| Crystal | Space group | System | Theory | Calculated band gap [eV] |
|---|---|---|---|---|
| C5FeO5 | C2/c | - | HSE06+D3 | 4.90 |
| GaSiO$_{3}$ | P$\bar{3}$1m | +2.25% shear, axes [1$\bar{1}$00] and [0001] | GW (G0W0@HSE06) | 6.83 |